{"compound": "SrRhZn", "space_group": "Pnma", "system": "(010) surface, 9.0 Å film", "method": "DFT-PBEsol", "electronic DOS in a window of about ±0.2 eV centered on the Fermi energy [states/eV per atom]": 0.419}
{"compound": "ordered W0.2Mo0.8Ge2", "space_group": "Fmmm", "method": "DFT-PBEsol", "bulk modulus B_0 [GPa]": 183}
{"compound": "In2Rh (10-10) surface", "space_group": "P-62m", "system": "t_film = 12.8 Å", "method": "DFT-r2SCAN", "electronic DOS in a window of about ±0.2 eV centered on the Fermi energy [states/eV per atom]": 0.460}
{"compound": "Ba2ZnO3", "space_group": "C2/c", "system": "Mn substituting for Zn, 1 in 4", "method": "DFT-r2SCAN", "remark": "doubtful: differences from other cells or methods may come from unequal k-meshes, smearings or other settings", "max. atomic spin moment m_s [μB]": 3.973}
{"compound": "Ca6Si2SO", "space_group": "C2/m", "method": "DFT-PBEsol", "CBM effective mass [m0]": 0.22}
{"compound": "Sn4CuAu3", "space_group": "P-3m1", "method": "DFT (LDA)", "electronic DOS in a window of about ±0.4 eV centered on the Fermi energy [states/eV per atom]": 0.360}
{"compound": "Li2RbF3 (100) surface", "space_group": "I4/mmm", "system": "t_film = 7.7 Å", "method": "WC", "remark": "doubtful: it includes the strain energy of another functional's geometry", "surface energy [J/m²]": 0.40}
{"compound": "Ti2WHfO8 (100) surface", "space_group": "Cmmm", "system": "t_film = 9.9 Å", "method": "HISS", "remark": "doubtful: it includes the strain energy of another functional's geometry", "surface energy [J/m²]": 0.99}
{"compound": "HgCd5Te6", "space_group": "C2", "method": "DFT-PBEsol", "softest optical mode frequency at q = 0 (negative if unstable) [cm^-1]": 27.38}
{"compound": "D024 TiPd3", "space_group": "P63/mmc", "method": "HISS", "electronic DOS in a window of about ±0.4 eV centered on the Fermi energy [states/eV per atom]": 0.237}
{"compound": "PtCaGe", "space_group": "P31m", "system": "neutral Pt vacancy defect (Vac_Pt) (next to 3 Ca and 6 Ge), 27-atom supercell", "method": "DFT-r2SCAN", "electronic DOS in a window of about ±0.4 eV centered on the Fermi energy [states/eV per atom]": 0.505}
{"compound": "Ba3Fe2BiO9", "space_group": "P-3m1", "system": "neutral Fe vacancy, 30-atom cell", "method": "DFT-r2SCAN", "electronic DOS in a window of about ±0.4 eV centered on the Fermi energy [states/eV per atom]": 0.286, "near-E_F spin polarization [%]": 25.93, "net spin magnetic moment per cell [μB]": 10.03, "max. atomic spin moment m_s [μB]": 3.380}
{"compound": "TiSnSi2O8", "space_group": "Pmmm", "method": "DFT-r2SCAN", "ΔE_f [eV per atom]": -2.57}
{"compound": "B20 NiSi", "space_group": "P213", "method": "vdW-DF-cx", "electronic DOS in a window of about ±0.4 eV centered on the Fermi energy [states/eV per atom]": 0.353}
{"compound": "Al2Cu2Co (110) surface", "space_group": "I4mm", "system": "t_film = 6.3 Å", "method": "DFT-HSE06", "remark": "doubtful", "work function φ [eV]": 4.61}
{"compound": "ordered CdS0.25Se0.75", "space_group": "C2/m", "system": "neutral H interstitial (H_i), supercell size: 32 atoms, reference: pure elements", "method": "DFT-PBEsol", "remark": "doubtful: it relaxed to a cell whose proportions differ from the given one's by over 8%", "defect formation energy [eV]": 0.38}
{"compound": "Sn2ZnBeAs4", "space_group": "I-42m", "method": "DFT-HSE06", "calculated largest E_g near the Fermi energy [eV]": 0.841, "calculated ε(lowest unoccupied) − ε(highest occupied) [eV]": 0.841}
{"compound": "Ag8VTi5", "space_group": "Cmmm", "method": "PBEsol+DMFT", "remark": "not the ground state", "largest long-lived d-shell local moment in the paramagnetic state [μB]": 2.985, "maximum equal-time d-shell moment [μB]": 3.264}
{"compound": "AlB4P3As2", "space_group": "R3m", "system": "neutral Al on the B site (Al_B) (site 4 of 4), supercell size: 70 atoms, reference: pure elements", "method": "DFT-r2SCAN", "defect formation energy [eV]": -0.26}
{"compound": "Mo4TaS10", "space_group": "Cm", "system": "two-dimensional (2D) nanosheet, layer count 1", "method": "SG4", "electronic DOS in a window of about ±0.2 eV centered on the Fermi energy [states/eV per atom]": 0.246}
{"compound": "Al3ZnLa3Si2 (10-10) surface", "space_group": "P-62m", "system": "t_film = 6.2 Å", "method": "r²SCAN+SOC", "electronic DOS in a window of about ±0.2 eV centered on the Fermi energy [states/eV per atom]": 0.386}
{"compound": "Al6Cu2RuW", "space_group": "Amm2", "method": "HISS+SOC", "calculated bandgap [eV]": 0.00}
{"compound": "PtCoFe (110) surface", "space_group": "I4mm", "system": "t_film = 9.5 Å", "method": "DFT (LDA)", "net magnetic moment μ [μB/atom]": 1.56}
{"compound": "Ir3RhAl4", "space_group": "I4/mmm", "system": "Pb substituting for Al, 1 in 16", "method": "DFT-HSE06", "energy of substitution [eV]": 4.88}